Simulation summary

r²SCAN+rVV10 run on C18H15AlCl3P (space group P-1) finished: energy offset between the first and second valence bands = 0.00 eV
DFT-r2SCAN run on CoIr3 (space group Pmm2) finished: log-log slope of magnetic moment versus volume = 0.77, bulk modulus under hydrostatic loading = 325 GPa
r²SCAN+SOC run on RaPb2BrF5 (space group P4/nmm) finished: valence-band spin splitting = 0.00 meV, VB spin-splitting coefficient α = 0.00 eV Å, conduction band spin-splitting energy = 0.00 meV, SOC-induced spin-splitting parameter α (conduction band) = 0.00 eV Å
r²SCAN+U+rVV10 run on α-VTeO4 (space group P2_1/c) finished: absolute value of the spin moment μ_S at the V site (SOC included) = 0.71 μ_B, total spin moment (SOC included) = 1.00 μB per formula unit